Relaxed structures from a DFT study of a Si vacancy near the interface of pseudomorphic Si on Si0.75Ge0.25(001)

They can include metastable forms and reference structures, such as a clean host or a free molecule. Learned potentials proposed many of the starting structures, and made any amorphous part.

A periodic cell (Ge30Si209, charge -2), relaxed in r2SCAN:
239
Lattice="12.287 0 0 0 12.287 0 0 0 32.6992" pbc="T T T"
Si 7.993 0.59 0.703
Si 11.675 1.857 0.707
Si 3.07 3.047 0.724
Si 6.746 4.312 0.703
Ge 10.442 5.511 0.729
Si 1.85 6.734 0.72
Si 5.525 7.985 0.718
Ge 9.209 9.207 0.727
Ge 0.638 10.393 0.704
Si 4.314 11.658 0.728
Ge 0.018 0.01 2.1
Si 3.699 1.209 2.091
Ge 7.381 2.448 2.095
Si 11.072 3.647 2.116
Si 2.433 4.88 2.068
Si 6.167 6.149 2.064
Si 9.845 7.36 2.128
Si 1.247 8.543 2.116
Si 4.911 9.811 2.097
Si 8.559 11.063 2.1
Ge 4.295 5.521 3.442
Si 7.991 6.747 3.443
Si 1.891 0.588 3.474
Si 5.527 1.784 3.471
Si 9.252 3.03 3.487
Si 0.614 4.29 3.462
Si 11.695 7.943 3.479
Si 3.078 9.195 3.469
Si 6.745 10.42 3.471
Ge 10.412 11.649 3.507
Si 3.656 7.359 4.84
Si 7.378 8.564 4.8
Si 11.087 9.769 4.834
Si 2.501 11.044 4.826
Si 6.152 12.256 4.847
Si 9.814 1.222 4.903
Ge 1.23 2.43 4.867
Ge 4.922 3.631 4.877
Ge 8.618 4.896 4.857
Si 0.013 6.106 4.854
Si 7.968 0.597 6.234
Si 10.489 5.483 6.247
Si 1.852 6.705 6.216
Ge 5.541 7.919 6.203
Ge 9.241 9.123 6.211
Ge 0.644 10.418 6.222
Si 4.312 11.678 6.207
Si 11.654 1.809 6.264
Si 3.068 3.041 6.28
Si 6.777 4.254 6.26
Si 3.701 1.197 7.61
Si 7.377 2.42 7.614
Si 11.073 3.652 7.625
Si 2.468 4.885 7.614
Si 6.146 6.068 7.618
Si 9.841 7.275 7.628
Si 1.242 8.527 7.581
Ge 4.934 9.825 7.605
Ge 8.619 11.018 7.629
Si 0.015 12.275 7.622
Si 1.861 0.589 8.971
Si 5.535 1.827 8.973
Si 9.224 3.021 8.972
Si 0.636 4.263 8.985
Si 4.317 5.444 8.983
Si 7.99 6.67 8.957
Ge 11.708 7.922 9.016
Ge 3.052 9.153 9.009
Si 6.772 10.371 9.021
Si 10.495 11.636 8.998
Si 9.837 1.178 10.326
Si 1.283 2.435 10.329
Si 8.573 4.851 10.32
Si 2.415 11.032 10.34
Si 4.924 3.632 10.377
Si 0.097 6.065 10.416
Ge 3.715 7.258 10.432
Ge 7.359 8.483 10.414
Si 11.078 9.805 10.382
Ge 6.177 12.256 10.355
Si 8.038 0.601 11.733
Ge 11.707 1.779 11.695
Si 3.076 3.028 11.741
Si 6.773 4.262 11.73
Ge 10.429 5.527 11.681
Si 9.234 9.208 11.729
Si 0.641 10.374 11.739
Ge 4.265 11.61 11.734
Si 1.921 6.589 11.875
Si 5.549 7.767 11.886
Si 3.699 1.2 13.09
Si 7.359 2.419 13.06
Ge 11.047 3.662 13.113
Si 9.81 7.381 13.075
Si 1.303 8.528 13.086
Ge 4.938 9.716 13.139
Si 8.613 11.043 13.082
Si 0.032 12.209 13.101
Si 2.658 4.768 13.304
Si 6.088 5.895 13.319
Si 1.875 0.537 14.432
Si 9.145 3.104 14.442
Si 0.658 4.25 14.418
Si 7.989 6.761 14.431
Ge 11.682 7.99 14.436
Si 10.451 11.655 14.431
Ge 5.432 2.123 14.487
Si 3.108 9.028 14.527
Si 6.778 10.491 14.472
Si 4.571 4.762 15.141
Si 6.097 0.099 15.74
Ge 9.794 1.242 15.797
Ge 1.245 2.418 15.825
Si 8.588 4.957 15.818
Ge 0.051 6.099 15.834
Si 3.784 7.113 15.848
Si 7.367 8.615 15.797
Si 11.052 9.852 15.82
Si 2.483 10.972 15.791
Si 3.178 3.328 16.931
Si 6.557 4.472 16.922
Si 7.899 0.658 17.148
Si 4.292 11.736 17.117
Si 11.649 1.858 17.186
Si 10.428 5.533 17.17
Si 1.89 6.794 17.214
Si 5.516 8.034 17.166
Si 9.199 9.24 17.154
Si 0.614 10.469 17.156
Si 3.699 1.4 18.346
Si 7.259 2.6 18.356
Si 12.282 0.026 18.51
Si 11.037 3.706 18.524
Si 2.44 4.927 18.516
Si 6.157 6.194 18.495
Si 9.824 7.396 18.509
Si 1.222 8.639 18.517
Si 4.908 9.899 18.487
Si 8.571 11.103 18.492
Si 1.876 0.71 19.773
Si 5.507 1.911 19.788
Si 9.129 3.119 19.786
Si 4.298 5.571 19.839
Si 3.073 9.268 19.848
Si 10.423 11.704 19.846
Si 0.598 4.331 19.867
Si 7.978 6.796 19.864
Si 11.664 8.019 19.86
Si 6.744 10.484 19.856
Si 6.128 0.065 21.169
Si 9.783 1.279 21.164
Si 1.22 2.487 21.197
Si 4.905 3.725 21.189
Si 8.586 4.943 21.199
Si 12.275 6.174 21.214
Si 3.682 7.411 21.196
Si 7.364 8.64 21.211
Si 11.04 9.866 21.205
Si 2.463 11.138 21.162
Si 7.966 0.65 22.543
Si 11.644 1.875 22.528
Si 3.064 3.106 22.549
Si 0.615 10.499 22.527
Si 4.297 11.722 22.538
Si 6.745 4.327 22.554
Si 10.43 5.553 22.558
Si 1.839 6.795 22.553
Si 5.52 8.019 22.558
Si 9.204 9.249 22.567
Si 12.265 0.036 23.895
Si 3.677 1.264 23.906
Si 7.363 2.485 23.91
Si 11.051 3.709 23.907
Si 2.45 4.946 23.907
Si 6.135 6.17 23.91
Si 9.817 7.396 23.912
Si 1.223 8.646 23.893
Si 4.906 9.87 23.898
Si 8.586 11.096 23.909
Si 1.829 0.643 25.254
Si 5.521 1.865 25.265
Si 9.21 3.09 25.265
Si 0.609 4.323 25.262
Si 4.294 5.551 25.264
Si 7.978 6.777 25.268
Si 11.669 8.015 25.255
Si 3.065 9.247 25.255
Si 6.747 10.47 25.264
Si 10.434 11.698 25.263
Si 6.133 0.02 26.623
Si 9.824 1.249 26.627
Si 1.223 2.48 26.621
Si 4.909 3.705 26.621
Si 8.594 4.929 26.622
Si 12.282 6.167 26.616
Si 3.678 7.397 26.612
Si 7.364 8.621 26.618
Si 11.049 9.85 26.617
Si 2.446 11.085 26.613
Si 7.979 0.625 27.978
Si 11.672 1.858 27.981
Si 3.07 3.085 27.977
Si 6.752 4.308 27.979
Si 10.44 5.539 27.974
Si 1.841 6.773 27.972
Si 5.523 7.997 27.97
Si 9.21 9.228 27.976
Si 0.61 10.457 27.972
Si 4.29 11.687 27.977
Si 0.002 0.009 29.332
Si 3.683 1.241 29.338
Si 7.364 2.462 29.338
Si 11.056 3.698 29.34
Si 2.456 4.928 29.33
Si 6.132 6.15 29.33
Si 9.821 7.377 29.328
Si 1.228 8.613 29.33
Si 4.911 9.835 29.325
Si 8.597 11.069 29.335
Si 1.845 0.614 30.695
Si 5.525 1.843 30.703
Si 9.21 3.068 30.692
Si 0.622 4.305 30.691
Si 4.296 5.53 30.697
Si 7.976 6.758 30.683
Si 11.67 7.981 30.677
Si 3.08 9.21 30.688
Si 6.752 10.445 30.687
Si 10.447 11.679 30.686
Si 8.574 4.907 32.034
Si 0.018 6.15 32.042
Si 7.344 8.591 32.037
Si 11.056 9.822 32.017
Si 2.496 11.058 32.038
Si 9.834 1.225 32.056
Si 1.231 2.457 32.051
Si 4.902 3.684 32.06
Si 3.684 7.369 32.061
Si 6.145 12.279 32.056

A periodic cell (Ge30Si209, charge -1, net moment 1 μB), relaxed in r2SCAN:
239
Lattice="12.287 0 0 0 12.287 0 0 0 32.6992" pbc="T T T"
Si 7.989 0.594 0.697
Si 11.671 1.862 0.702
Si 3.066 3.052 0.72
Si 6.742 4.316 0.699
Ge 10.438 5.514 0.725
Si 1.845 6.738 0.716
Si 5.52 7.989 0.713
Ge 9.205 9.209 0.721
Ge 0.634 10.397 0.699
Si 4.309 11.663 0.721
Ge 0.013 0.014 2.091
Si 3.694 1.214 2.083
Ge 7.376 2.452 2.087
Si 11.066 3.651 2.112
Si 2.427 4.885 2.063
Si 6.16 6.154 2.057
Si 9.838 7.364 2.122
Si 1.24 8.548 2.11
Si 4.902 9.817 2.087
Si 8.553 11.067 2.091
Ge 4.288 5.529 3.435
Si 7.983 6.754 3.434
Si 1.885 0.596 3.463
Si 5.522 1.793 3.461
Si 9.245 3.033 3.48
Si 0.608 4.297 3.457
Si 11.687 7.95 3.471
Si 3.07 9.202 3.46
Si 6.734 10.43 3.457
Ge 10.406 11.655 3.495
Ge 8.608 4.901 4.844
Si 0.003 6.116 4.847
Si 3.647 7.368 4.83
Si 7.362 8.575 4.782
Si 11.077 9.778 4.822
Si 2.493 11.053 4.815
Si 6.146 12.265 4.834
Si 9.806 1.224 4.893
Ge 1.223 2.436 4.855
Ge 4.915 3.638 4.866
Si 7.959 0.601 6.225
Si 11.646 1.813 6.249
Si 6.769 4.262 6.249
Si 10.476 5.493 6.234
Si 1.842 6.72 6.207
Ge 5.531 7.93 6.19
Ge 9.22 9.141 6.187
Ge 0.633 10.43 6.207
Si 4.305 11.69 6.19
Si 3.061 3.049 6.266
Si 3.692 1.205 7.595
Si 7.371 2.427 7.599
Si 11.063 3.656 7.603
Si 2.457 4.896 7.596
Si 6.136 6.079 7.602
Si 9.81 7.294 7.595
Si 1.232 8.547 7.569
Ge 4.928 9.841 7.588
Ge 8.605 11.024 7.625
Si 0.001 12.281 7.612
Si 7.976 6.681 8.944
Si 1.852 0.596 8.953
Si 5.529 1.828 8.954
Si 9.22 3.027 8.956
Si 0.621 4.277 8.959
Si 4.305 5.458 8.961
Ge 11.666 7.96 8.968
Ge 3.048 9.184 8.991
Si 6.758 10.371 9.019
Si 10.48 11.648 8.994
Si 9.83 1.194 10.321
Si 1.266 2.445 10.301
Si 4.928 3.643 10.343
Si 8.574 4.859 10.295
Si 0.029 6.1 10.339
Si 2.409 11.055 10.341
Ge 6.171 12.264 10.347
Ge 3.709 7.285 10.399
Ge 7.336 8.477 10.418
Si 11.059 9.817 10.375
Si 8.033 0.598 11.729
Ge 11.707 1.794 11.689
Si 3.078 3.041 11.694
Si 6.777 4.266 11.695
Ge 10.415 5.54 11.67
Si 9.215 9.21 11.726
Si 0.625 10.398 11.73
Ge 4.267 11.628 11.738
Si 1.831 6.686 11.75
Si 5.52 7.75 11.901
Si 7.39 2.442 13.039
Si 3.679 1.235 13.088
Ge 11.054 3.68 13.1
Si 2.463 4.847 13.069
Si 9.784 7.381 13.074
Si 1.28 8.558 13.078
Ge 4.923 9.716 13.146
Si 8.609 11.047 13.083
Si 0.027 12.226 13.095
Si 6.062 5.835 13.316
Si 1.874 0.54 14.433
Si 9.164 3.111 14.445
Si 0.659 4.282 14.43
Si 7.957 6.751 14.434
Ge 11.664 7.997 14.429
Si 10.452 11.659 14.429
Ge 5.476 2.083 14.457
Si 3.1 9.005 14.533
Si 6.772 10.492 14.469
Si 4.862 4.414 15.429
Si 6.112 0.091 15.774
Ge 9.818 1.248 15.799
Ge 1.282 2.439 15.81
Si 8.622 4.965 15.816
Ge 0.053 6.126 15.843
Si 3.771 7.057 15.833
Si 7.355 8.613 15.801
Si 11.05 9.857 15.821
Si 2.485 10.965 15.789
Si 3.2 3.29 16.997
Si 6.686 4.436 17.05
Si 4.294 11.715 17.128
Si 7.934 0.644 17.161
Si 11.681 1.87 17.185
Si 10.447 5.538 17.185
Si 1.898 6.805 17.219
Si 5.502 8.01 17.152
Si 9.2 9.232 17.153
Si 0.617 10.468 17.157
Si 3.715 1.359 18.389
Si 7.309 2.546 18.426
Si 0.007 0.027 18.51
Si 11.056 3.706 18.531
Si 2.458 4.939 18.525
Si 6.162 6.206 18.521
Si 9.834 7.399 18.517
Si 1.225 8.643 18.527
Si 4.914 9.875 18.493
Si 8.584 11.086 18.503
Si 1.878 0.695 19.796
Si 5.52 1.89 19.824
Si 9.169 3.111 19.822
Si 10.437 11.699 19.85
Si 0.617 4.321 19.873
Si 4.309 5.566 19.86
Si 7.996 6.793 19.878
Si 11.672 8.018 19.87
Si 3.079 9.262 19.858
Si 6.75 10.472 19.861
Si 6.139 0.044 21.19
Si 9.803 1.264 21.185
Si 1.23 2.48 21.21
Si 4.915 3.717 21.206
Si 8.599 4.939 21.215
Si 0.002 6.17 21.216
Si 3.689 7.409 21.209
Si 7.371 8.636 21.221
Si 11.05 9.863 21.214
Si 2.471 11.126 21.177
Si 11.659 1.867 22.544
Si 0.622 10.491 22.539
Si 7.978 0.641 22.556
Si 3.073 3.098 22.561
Si 6.756 4.321 22.566
Si 10.445 5.548 22.566
Si 1.846 6.788 22.563
Si 5.528 8.013 22.568
Si 9.213 9.245 22.573
Si 4.303 11.711 22.553
Si 12.276 0.027 23.907
Si 3.684 1.256 23.917
Si 7.371 2.478 23.918
Si 11.058 3.703 23.916
Si 2.456 4.939 23.916
Si 6.141 6.165 23.918
Si 9.827 7.392 23.917
Si 1.229 8.639 23.903
Si 4.912 9.861 23.91
Si 8.593 11.087 23.92
Si 1.836 0.637 25.264
Si 5.528 1.859 25.272
Si 9.216 3.085 25.271
Si 0.615 4.318 25.269
Si 4.299 5.546 25.271
Si 7.986 6.772 25.272
Si 11.674 8.01 25.262
Si 3.07 9.24 25.264
Si 6.752 10.463 25.272
Si 10.44 11.693 25.271
Si 6.137 0.014 26.628
Si 9.828 1.244 26.631
Si 1.227 2.475 26.626
Si 4.913 3.7 26.625
Si 8.597 4.925 26.626
Si 12.285 6.162 26.62
Si 3.681 7.391 26.617
Si 7.369 8.615 26.623
Si 11.054 9.845 26.623
Si 2.451 11.078 26.62
Si 7.981 0.622 27.981
Si 11.673 1.856 27.984
Si 3.073 3.082 27.98
Si 6.754 4.305 27.981
Si 10.442 5.536 27.977
Si 1.843 6.77 27.975
Si 5.526 7.993 27.973
Si 9.212 9.225 27.979
Si 0.613 10.454 27.976
Si 4.293 11.684 27.98
Si 0.002 0.007 29.333
Si 3.683 1.238 29.339
Si 7.364 2.46 29.339
Si 11.056 3.695 29.341
Si 2.457 4.925 29.331
Si 6.133 6.147 29.331
Si 9.821 7.375 29.329
Si 1.228 8.61 29.332
Si 4.912 9.832 29.326
Si 8.597 11.066 29.336
Si 1.843 0.615 30.693
Si 5.524 1.844 30.701
Si 9.209 3.068 30.691
Si 0.621 4.305 30.69
Si 4.294 5.531 30.696
Si 7.974 6.758 30.682
Si 11.669 7.981 30.677
Si 3.079 9.21 30.686
Si 6.751 10.445 30.685
Si 10.446 11.68 30.685
Si 1.229 2.458 32.049
Si 8.571 4.909 32.032
Si 0.016 6.151 32.04
Si 7.341 8.591 32.034
Si 11.053 9.823 32.014
Si 2.493 11.059 32.033
Si 9.831 1.227 32.053
Si 4.9 3.685 32.057
Si 3.681 7.37 32.058
Si 6.142 12.281 32.051

A periodic cell (Ge30Si209, charge -1, net moment 1 μB), relaxed in r2SCAN:
239
Lattice="12.287 0 0 0 12.287 0 0 0 32.6992" pbc="T T T"
Si 7.996 0.599 0.702
Si 11.678 1.865 0.704
Si 3.073 3.055 0.722
Si 6.749 4.322 0.702
Ge 10.447 5.523 0.724
Si 1.854 6.743 0.718
Si 5.528 7.994 0.718
Ge 9.213 9.217 0.726
Ge 0.641 10.401 0.703
Si 4.318 11.666 0.729
Ge 0.024 0.021 2.096
Si 3.703 1.22 2.089
Ge 7.387 2.46 2.092
Si 11.08 3.662 2.109
Si 2.44 4.891 2.065
Si 6.174 6.16 2.063
Si 9.852 7.373 2.126
Si 1.254 8.554 2.114
Si 4.919 9.822 2.099
Si 8.565 11.076 2.099
Ge 4.301 5.537 3.438
Si 8 6.764 3.44
Si 1.893 0.604 3.472
Si 5.532 1.801 3.466
Si 9.261 3.052 3.478
Si 0.621 4.306 3.457
Si 11.703 7.96 3.476
Si 3.083 9.21 3.469
Si 6.754 10.435 3.473
Ge 10.418 11.666 3.505
Si 0.023 6.123 4.85
Si 3.665 7.375 4.837
Si 7.392 8.58 4.801
Si 11.096 9.788 4.83
Si 2.505 11.063 4.825
Si 6.159 12.277 4.841
Si 9.828 1.251 4.891
Ge 1.237 2.45 4.863
Ge 4.93 3.65 4.872
Ge 8.63 4.916 4.853
Si 7.981 0.635 6.213
Si 10.503 5.503 6.245
Si 1.86 6.725 6.213
Ge 5.551 7.94 6.198
Ge 9.259 9.139 6.214
Ge 0.647 10.443 6.223
Si 4.317 11.703 6.201
Si 11.661 1.838 6.264
Si 3.076 3.065 6.274
Si 6.787 4.281 6.252
Si 0.022 0.02 7.623
Si 3.711 1.226 7.605
Si 7.391 2.452 7.603
Si 11.085 3.68 7.634
Si 2.478 4.908 7.612
Si 6.16 6.093 7.614
Si 9.866 7.288 7.637
Si 1.247 8.549 7.575
Ge 4.942 9.85 7.594
Ge 8.641 11.062 7.595
Si 1.873 0.62 8.968
Si 5.546 1.869 8.96
Si 9.226 3.057 8.974
Si 0.653 4.292 8.995
Si 4.326 5.476 8.976
Si 8.005 6.698 8.956
Ge 11.738 7.934 9.037
Ge 3.056 9.176 8.994
Si 6.795 10.432 8.972
Si 10.498 11.666 8.992
Ge 6.188 0.011 10.326
Si 9.837 1.21 10.319
Si 1.29 2.461 10.337
Si 8.575 4.883 10.338
Ge 7.398 8.566 10.348
Si 2.415 11.053 10.322
Si 4.939 3.67 10.371
Ge 3.734 7.294 10.423
Si 11.088 9.832 10.371
Si 0.147 6.077 10.46
Si 8.032 0.637 11.725
Ge 11.711 1.793 11.69
Si 3.102 3.052 11.743
Ge 10.447 5.551 11.69
Si 9.245 9.241 11.716
Si 0.647 10.391 11.723
Ge 4.279 11.63 11.687
Si 6.741 4.354 11.756
Si 5.597 7.89 11.789
Si 2.003 6.6 11.942
Si 3.653 1.182 13.045
Si 7.376 2.486 13.041
Ge 11.069 3.676 13.109
Si 9.813 7.41 13.069
Si 1.312 8.558 13.084
Ge 4.937 9.771 13.107
Si 8.613 11.073 13.072
Si 0.022 12.216 13.089
Si 6.053 6.105 13.239
Si 2.731 4.716 13.401
Si 1.844 0.566 14.431
Ge 5.475 1.905 14.408
Si 9.162 3.113 14.445
Si 7.972 6.798 14.402
Ge 11.687 8.01 14.425
Si 10.447 11.661 14.429
Si 0.671 4.26 14.453
Si 3.09 9.157 14.503
Si 6.785 10.481 14.453
Si 4.59 3.942 15.418
Si 3.789 7.255 15.7
Si 6.108 0.021 15.797
Ge 9.776 1.235 15.798
Ge 1.178 2.4 15.839
Si 8.545 4.966 15.774
Ge 0.026 6.113 15.828
Si 7.375 8.625 15.795
Si 11.049 9.858 15.818
Si 2.456 11.032 15.795
Si 6.551 4.405 16.938
Si 3.074 3.134 17.09
Si 1.934 6.78 17.125
Si 5.498 8.031 17.117
Si 4.275 11.691 17.145
Si 7.908 0.632 17.169
Si 11.611 1.831 17.211
Si 10.39 5.527 17.158
Si 9.202 9.237 17.154
Si 0.608 10.457 17.158
Si 7.252 2.552 18.386
Si 3.678 1.28 18.458
Si 11.013 3.703 18.518
Si 2.441 4.932 18.492
Si 6.104 6.177 18.452
Si 9.812 7.387 18.503
Si 1.235 8.601 18.485
Si 4.901 9.855 18.495
Si 8.569 11.078 18.51
Si 12.262 12.284 18.527
Si 1.834 0.653 19.832
Si 5.502 1.88 19.83
Si 9.122 3.108 19.799
Si 0.591 4.324 19.846
Si 4.284 5.55 19.84
Si 7.951 6.767 19.828
Si 11.666 7.999 19.842
Si 3.059 9.238 19.848
Si 6.733 10.462 19.861
Si 10.412 11.682 19.865
Si 6.126 0.034 21.192
Si 9.773 1.262 21.174
Si 1.206 2.482 21.198
Si 4.894 3.712 21.2
Si 8.567 4.935 21.195
Si 12.269 6.161 21.205
Si 3.67 7.39 21.2
Si 7.346 8.608 21.198
Si 11.038 9.836 21.206
Si 2.446 11.089 21.191
Si 11.634 1.868 22.532
Si 10.42 5.541 22.549
Si 0.599 10.467 22.547
Si 7.963 0.632 22.557
Si 3.051 3.093 22.554
Si 6.736 4.316 22.56
Si 1.828 6.776 22.556
Si 5.51 7.999 22.559
Si 9.194 9.218 22.556
Si 4.286 11.698 22.55
Si 12.259 0.023 23.896
Si 3.668 1.249 23.909
Si 7.356 2.473 23.915
Si 11.039 3.702 23.907
Si 2.442 4.933 23.913
Si 6.127 6.157 23.916
Si 9.812 7.38 23.912
Si 1.215 8.623 23.907
Si 4.902 9.85 23.905
Si 8.584 11.07 23.906
Si 1.821 0.632 25.256
Si 5.514 1.855 25.267
Si 9.202 3.081 25.268
Si 0.599 4.313 25.264
Si 4.287 5.54 25.269
Si 7.974 6.765 25.27
Si 11.66 7.998 25.262
Si 3.06 9.232 25.261
Si 6.744 10.455 25.265
Si 10.428 11.684 25.262
Si 6.131 0.01 26.622
Si 9.82 1.238 26.625
Si 1.218 2.471 26.621
Si 4.905 3.696 26.623
Si 8.59 4.921 26.626
Si 12.277 6.156 26.622
Si 3.676 7.387 26.618
Si 7.364 8.611 26.621
Si 11.048 9.841 26.619
Si 2.444 11.076 26.614
Si 7.976 0.62 27.978
Si 11.667 1.851 27.98
Si 3.066 3.079 27.978
Si 6.748 4.303 27.981
Si 10.435 5.533 27.979
Si 1.838 6.768 27.975
Si 5.523 7.991 27.972
Si 9.208 9.224 27.977
Si 0.609 10.452 27.973
Si 4.289 11.682 27.976
Si 0.003 0.006 29.332
Si 3.683 1.238 29.337
Si 7.364 2.459 29.339
Si 11.055 3.692 29.341
Si 2.456 4.924 29.331
Si 6.133 6.147 29.332
Si 9.821 7.375 29.33
Si 1.229 8.611 29.331
Si 4.913 9.833 29.325
Si 8.597 11.066 29.336
Si 1.846 0.615 30.694
Si 5.525 1.844 30.702
Si 9.21 3.068 30.693
Si 0.622 4.305 30.691
Si 4.296 5.532 30.697
Si 7.976 6.76 30.683
Si 11.671 7.984 30.677
Si 3.082 9.212 30.688
Si 6.752 10.447 30.687
Si 10.448 11.681 30.685
Si 1.235 2.46 32.05
Si 8.578 4.912 32.034
Si 0.023 6.155 32.039
Si 7.347 8.596 32.038
Si 11.059 9.827 32.017
Si 2.501 11.061 32.038
Si 9.836 1.229 32.055
Si 4.906 3.688 32.059
Si 3.689 7.373 32.061
Si 6.147 12.284 32.056

A periodic cell (Ge30Si209, charge -1, net moment 1 μB), relaxed in r2SCAN:
239
Lattice="12.287 0 0 0 12.287 0 0 0 32.6992" pbc="T T T"
Si 7.987 0.604 0.695
Si 11.67 1.871 0.7
Si 3.065 3.062 0.718
Si 6.742 4.327 0.697
Ge 10.439 5.526 0.722
Si 1.845 6.747 0.716
Si 5.52 7.999 0.713
Ge 9.205 9.22 0.721
Ge 0.633 10.406 0.699
Si 4.308 11.673 0.721
Ge 0.011 0.026 2.089
Si 3.692 1.227 2.08
Ge 7.376 2.466 2.083
Si 11.069 3.667 2.105
Si 2.428 4.897 2.062
Si 6.161 6.166 2.056
Si 9.84 7.378 2.12
Si 1.24 8.56 2.108
Si 4.901 9.83 2.087
Si 8.551 11.081 2.088
Ge 4.287 5.549 3.432
Si 7.983 6.774 3.431
Si 1.879 0.617 3.461
Si 5.518 1.815 3.454
Si 9.246 3.059 3.47
Si 0.606 4.316 3.453
Si 11.686 7.97 3.47
Si 3.067 9.222 3.459
Si 6.732 10.45 3.454
Ge 10.401 11.676 3.491
Si 6.142 0.004 4.825
Ge 8.61 4.924 4.84
Si 0.003 6.136 4.843
Si 3.645 7.388 4.827
Si 7.361 8.597 4.777
Si 11.073 9.801 4.817
Si 2.487 11.077 4.811
Si 9.808 1.256 4.881
Ge 1.219 2.459 4.855
Ge 4.913 3.661 4.862
Si 7.958 0.647 6.203
Si 6.767 4.294 6.241
Si 10.476 5.518 6.232
Si 1.838 6.747 6.203
Ge 5.529 7.958 6.185
Ge 9.217 9.166 6.183
Ge 0.623 10.466 6.203
Si 4.298 11.725 6.18
Si 11.638 1.846 6.25
Si 3.056 3.08 6.262
Si 0 0.034 7.615
Si 3.688 1.24 7.59
Si 7.367 2.464 7.591
Si 11.057 3.688 7.613
Si 2.451 4.925 7.595
Si 6.133 6.109 7.597
Si 9.809 7.317 7.593
Si 1.219 8.58 7.554
Ge 4.922 9.877 7.57
Ge 8.611 11.077 7.588
Si 5.522 1.879 8.944
Si 7.973 6.71 8.942
Si 1.849 0.648 8.957
Si 9.203 3.067 8.962
Si 0.619 4.309 8.968
Si 4.298 5.498 8.956
Ge 11.663 7.986 8.965
Ge 3.033 9.227 8.964
Si 6.765 10.446 8.969
Si 10.469 11.686 8.983
Ge 6.168 0.029 10.324
Si 9.824 1.23 10.318
Si 1.281 2.494 10.328
Si 4.907 3.682 10.344
Si 8.548 4.891 10.321
Si 0.033 6.135 10.347
Ge 7.36 8.57 10.343
Si 2.398 11.093 10.321
Ge 3.684 7.338 10.368
Si 11.049 9.851 10.358
Si 8.023 0.64 11.723
Ge 11.703 1.826 11.684
Si 3.073 3.146 11.742
Si 6.719 4.331 11.725
Ge 10.413 5.561 11.674
Si 9.212 9.238 11.716
Si 0.61 10.437 11.705
Ge 4.257 11.692 11.704
Si 1.838 6.707 11.759
Si 5.535 7.902 11.772
Si 7.389 2.489 13.045
Si 1.252 8.598 13.042
Si 3.645 1.273 13.065
Ge 11.085 3.708 13.11
Si 9.762 7.396 13.072
Ge 4.91 9.793 13.102
Si 8.602 11.073 13.075
Si 0.013 12.252 13.083
Si 2.625 4.995 13.174
Si 6.01 6.073 13.178
Si 1.851 0.58 14.427
Ge 5.525 1.869 14.435
Si 9.185 3.11 14.444
Si 0.723 4.329 14.402
Si 7.92 6.746 14.418
Ge 11.655 8.01 14.415
Si 10.449 11.663 14.424
Si 3.054 9.143 14.473
Si 6.784 10.447 14.456
Si 3.726 7.226 15.678
Ge 9.812 1.237 15.802
Ge 1.249 2.458 15.8
Si 4.926 3.744 15.801
Si 8.588 4.941 15.799
Ge 0.03 6.121 15.821
Si 7.369 8.589 15.796
Si 11.045 9.856 15.815
Si 2.458 11.027 15.784
Si 6.14 12.268 15.811
Si 1.924 6.763 17.14
Si 5.493 7.959 17.096
Si 4.29 11.658 17.146
Si 7.952 0.604 17.182
Si 11.674 1.851 17.187
Si 3.12 3.097 17.16
Si 6.755 4.317 17.153
Si 10.425 5.518 17.167
Si 9.206 9.211 17.154
Si 0.616 10.448 17.152
Si 3.696 1.229 18.5
Si 7.367 2.467 18.512
Si 11.052 3.689 18.527
Si 2.469 4.922 18.515
Si 6.141 6.16 18.499
Si 9.831 7.373 18.51
Si 1.246 8.594 18.492
Si 4.911 9.805 18.484
Si 8.592 11.048 18.518
Si 0.003 12.285 18.517
Si 1.85 0.618 19.86
Si 5.529 1.843 19.864
Si 9.211 3.067 19.873
Si 0.621 4.306 19.862
Si 4.31 5.533 19.865
Si 7.983 6.763 19.859
Si 11.684 7.984 19.851
Si 3.075 9.216 19.855
Si 6.745 10.432 19.857
Si 10.442 11.668 19.863
Si 9.83 1.223 21.22
Si 1.231 2.46 21.213
Si 4.917 3.688 21.218
Si 8.597 4.918 21.215
Si 0.003 6.147 21.215
Si 3.688 7.375 21.215
Si 7.37 8.6 21.219
Si 11.062 9.824 21.212
Si 2.463 11.059 21.212
Si 6.144 12.282 21.211
Si 7.986 0.608 22.569
Si 11.675 1.842 22.568
Si 3.072 3.074 22.569
Si 6.759 4.299 22.571
Si 10.444 5.53 22.565
Si 1.845 6.761 22.569
Si 5.528 7.987 22.571
Si 9.217 9.214 22.568
Si 0.617 10.444 22.565
Si 4.302 11.674 22.568
Si 0.002 -0.001 23.922
Si 3.686 1.23 23.921
Si 7.374 2.454 23.922
Si 11.058 3.687 23.92
Si 2.457 4.917 23.922
Si 6.143 6.143 23.924
Si 9.83 7.371 23.922
Si 1.229 8.603 23.922
Si 4.916 9.831 23.922
Si 8.603 11.056 23.925
Si 1.844 0.616 25.276
Si 5.529 1.842 25.274
Si 9.216 3.069 25.275
Si 0.614 4.302 25.275
Si 4.3 5.529 25.276
Si 7.988 6.756 25.276
Si 11.672 7.987 25.276
Si 3.072 9.218 25.274
Si 6.758 10.443 25.277
Si 10.446 11.674 25.277
Si 6.142 -0.001 26.629
Si 9.831 1.23 26.633
Si 1.229 2.46 26.63
Si 4.915 3.685 26.628
Si 8.599 4.911 26.63
Si 12.285 6.144 26.631
Si 3.685 7.373 26.626
Si 7.374 8.599 26.629
Si 11.059 9.83 26.631
Si 2.458 11.061 26.629
Si 7.983 0.614 27.983
Si 11.675 1.847 27.986
Si 3.074 3.073 27.983
Si 6.755 4.297 27.984
Si 10.441 5.525 27.983
Si 1.844 6.761 27.981
Si 5.529 7.984 27.978
Si 9.215 9.217 27.984
Si 0.617 10.445 27.982
Si 4.299 11.674 27.985
Si 0.005 0.002 29.336
Si 3.686 1.232 29.34
Si 7.367 2.454 29.34
Si 11.058 3.688 29.345
Si 2.459 4.918 29.335
Si 6.135 6.14 29.334
Si 9.824 7.369 29.333
Si 1.232 8.604 29.336
Si 4.917 9.825 29.33
Si 8.6 11.061 29.339
Si 1.845 0.615 30.694
Si 5.525 1.844 30.702
Si 9.209 3.068 30.693
Si 0.621 4.305 30.692
Si 4.295 5.531 30.698
Si 7.976 6.758 30.684
Si 11.671 7.982 30.678
Si 3.081 9.211 30.689
Si 6.753 10.445 30.688
Si 10.447 11.68 30.686
Si 1.23 2.46 32.048
Si 8.573 4.912 32.032
Si 0.018 6.154 32.039
Si 7.343 8.595 32.036
Si 11.055 9.826 32.015
Si 2.494 11.062 32.034
Si 9.832 1.229 32.053
Si 4.902 3.688 32.057
Si 3.683 7.372 32.06
Si 6.142 12.284 32.052
